Computed values

Q: What does r²SCAN+rVV10 give for LuBiTe<sub>3</sub> (R3m, rhombohedral)?
A: The density ρ is 7.57 g/cm3, the formation energy ΔE<sub>cp</sub> relative to the most competing phases is 23 meV atom⁻¹ and the atomisation energy per atom is 3.82 eV atom⁻¹.

Task: estimate the DFT (r2SCAN) result for CuHf<sub>4</sub>N<sub>3</sub> (R-3m, rhombohedral).
Answer: density ρ 12.95 g/cm3, formation energy ΔE<sub>cp</sub> relative to the most competing phases 81 meV atom⁻¹, atomisation energy per atom 6.94 eV atom⁻¹ and density of states at the Fermi level 0.25 per eV per atom

Q: What does DFT (r2SCAN) give for Au<sub>2</sub>AlBO<sub>4</sub> (I-4, tetragonal)?
A: The density ρ is 9.28 g/cm3, the formation energy ΔE<sub>cp</sub> relative to the most competing phases is 366 meV atom⁻¹, the atomisation energy per atom is 5.01 eV atom⁻¹ and the density of states at the Fermi level is 0.10 per eV per atom.

Q: What does r²SCAN+rVV10 give for EuZnIn<sub>2</sub>Sn (I4mm, tetragonal)?
A: The density ρ is 7.42 g/cm3, the formation energy ΔE<sub>cp</sub> relative to the most competing phases is 48 meV atom⁻¹, the atomisation energy per atom is 2.97 eV atom⁻¹ and the density of states at the Fermi level is 0.23 per eV per atom.

Q: What does DFT (r2SCAN) give for TiVC<sub>2</sub> (R-3m, rhombohedral)?
A: The density ρ is 5.39 g/cm3, the atomisation energy per atom is 6.91 eV atom⁻¹ and the density of states at the Fermi level is 0.40 per eV per atom.

Q: What does DFT (r2SCAN) give for Dy<sub>5</sub>SiS<sub>5</sub> (Cm, monoclinic)?
A: The density ρ is 6.37 g/cm3, the formation energy ΔE<sub>cp</sub> relative to the most competing phases is 52 meV atom⁻¹ and the density of states at the Fermi level is 0.20 per eV per atom.

Task: estimate the DFT (r2SCAN) result for BiCd<sub>2</sub>SbO<sub>6</sub> (R3, rhombohedral).
Answer: density ρ 7.84 g/cm3, formation energy ΔE<sub>cp</sub> relative to the most competing phases 25 meV atom⁻¹ and atomisation energy per atom 3.80 eV atom⁻¹

Task: estimate the DFT (r2SCAN) result for ThNi<sub>2</sub>Zn<sub>3</sub> (P6/mmm, hexagonal).
Answer: density ρ 9.61 g/cm3, formation energy ΔE<sub>cp</sub> relative to the most competing phases -16 meV atom⁻¹, atomisation energy per atom 3.67 eV atom⁻¹ and density of states at the Fermi level 0.72 per eV per atom